According to BLYP, the Ta-Mo compound TaMo7 (#123) has a V/N of 17 Å^3/atom.